Simulation summary

PET-OMat-S (machine-learned potential) gives CuHg2AlSe4 [No. 121] a bulk modulus of 51 GPa.

r2SCAN+D3(BJ)-ATM predicts that Ba2TlTaO6 [No. 225] has a mean electronic dielectric constant ε∞ of 4.814, a long-wavelength index of refraction (isotropic average) of 2.194 and a double refraction (ne − no) of 0.000.